α-cristobalite SiO2(101) surface with 4.9 single silanol groups per nm², band of the Si-O stretch of OH bonded to Si (mixed with the bend of OH bonded to Si; motion of the slab's own bonds; 7 modes per cell) at the reacting site before the step O-SiMe3* + BCl3 → O-BCl2* + SiMe3Cl (earlier: SiMe3(NMe2) binds at O-H and loses NMe2 as HNMe2), 1.6 nm² surface cell
functional: rev-vdW-DF2
avg. bond length (stretching bonds): 1.645 Å

adsorbate-free Mo(110), band of the Si-H stretch of SiH bonded to three Mo (2 modes per cell) at the reacting site after the step Si2H6 → SiH3* + SiH3*, 1.1 nm² surface cell
functional: r2SCAN+rVV10
remark: the product may have lower forms
avg. bond length (stretching bonds): 1.485 Å
axial component of the bond's Cartesian interatomic force constant: 16.7 eV/Å²

adsorbate-free Ru(0001), band of the symmetric Ru-F stretch of F bonded to three Ru (one mode per cell) at the reacting site after the step WF6 → WF5* + F*, 1.0 nm² surface cell
functional: r2SCAN+rVV10
remark: the product may have lower forms
avg. bond length (stretching bonds): 2.245 Å
axial component of the bond's Cartesian interatomic force constant: 2.3 eV/Å²

β-Si3N4(10-10) with 4.5 NH2 and 4.5 NH per nm², band of the antisymmetric N-H stretch of hydrogen-bonded NH2 bonded to Si (one mode per cell) at the reacting site after the step N-H* + HfCl4 → N-HfCl3* + HCl, 1.3 nm² cell
functional: r2SCAN+rVV10
remark: the product may have lower forms
avg. bond length (stretching bonds): 1.015 Å
axial component of the bond's Cartesian interatomic force constant: 40.3 eV/Å²
dHB(H···N): 2.19 Å

hydrogen-terminated germanium (100)-(2×1) with one hydrogen atom at each end of every dimer, band of the symmetric N-C stretch of CH3 bonded to N (one mode per cell) at the reacting site after the step Ge-H* + SiMe3(NMe2) → Ge-NMe2* + SiHMe3, 1.3 nm² surface cell
functional: rev-vdW-DF2
remark: the product may have lower forms
avg. bond length (stretching bonds): 1.457 Å

amorphous InGaZnO4 with 6.9 OH/nm², band of the Ga-O stretch of O bonded to three Ga and Zn (mixed with the Zn-O stretch of O bonded to three Ga and Zn; one mode per cell) at the reacting site before the step O-GaMe2* + H2O → O-GaMe(OH)* + CH4 (earlier: GaMe3 binds at O-H and loses Me as CH4), 1.2 nm² surface cell
functional: r2SCAN+rVV10
remark: one small patch, and a learned potential made the glass
avg. bond length (stretching bonds): 1.944 Å
axial component of the bond's Cartesian interatomic force constant: 7.0 eV/Å²

hydroxyl-covered monoclinic HfO2(001) with 7.6 bridged OH groups per nm², band of the antisymmetric Hf-O stretch of O bonded to three Hf (mixed with the skeletal bend at Hf bonded to six O; skeletal bend at Hf bonded to seven O; the higher in wavenumber of 2 such; one mode per cell) at the reacting site before the step O-H* + O-HfCl3* → (O)2HfCl2* + HCl (earlier: HfCl4 binds at O-H and loses Cl as HCl; one surface proton had also moved), 1.1 nm² surface cell
functional: PBEsol
avg. bond length (stretching bonds): 2.097 Å

Si(111), with one OH on each top Si atom, band of the O-H stretch of weakly hydrogen-bonded OH bonded to Si (one mode per cell) at the reacting site after the step O-H* + HfCl4 → O-HfCl3* + HCl, 1.2 nm² cell
functional: rev-vdW-DF2
remark: an idealized termination; the product may have lower forms
avg. bond length (stretching bonds): 0.983 Å

TiN(111) with 1 ML O in the next-layer N positions and H on one third of the O, band of the symmetric C-H stretch of CH3 bonded to Si (3 modes per cell) at the reacting site after the step O-H* + SiMe3(NMe2) → O-SiMe3* + HNMe2, 0.9 nm² surface cell
functional: PBEsol
remark: an idealized termination; the product may have lower forms
avg. bond length (stretching bonds): 1.104 Å

adsorbate-free Cu(111), band of the Mo-C stretch of C bonded to Mo and O (one mode per cell) at the reacting site after the step Mo(CO)6 → Mo(CO)5* + CO*, 0.9 nm² surface cell
functional: rev-vdW-DF2
remark: the product may have lower forms
avg. bond length (stretching bonds): 2.045 Å

Ir(111), with a quarter layer of O in fcc hollows (2×2), band of the C-H stretch of CH2 bonded to two C (the 2nd highest in wavenumber of 3 such; one mode per cell) at the reacting site after the step Ru(EtCp)2 → C14H17Ru* + H* (Ru(EtCp)2 dissociates at a C-H bond of an ethyl's CH3), 1.0 nm² surface cell
functional: PBEsol
remark: the product may have lower forms
avg. bond length (stretching bonds): 1.127 Å

OH/4H-SiC(0001) (1 ML, Si on-top sites), band of the antisymmetric Mo-O stretch of O bonded to Mo (mixed with the Si-O stretch of O bonded to Mo and Si; one mode per cell) at the reacting site after the step O-H* + MoO2Cl2 → O-MoO2Cl* + HCl, 1.0 nm² surface cell
functional: PBEsol
remark: an idealized termination; the product may have lower forms
avg. bond length (stretching bonds): 1.687 Å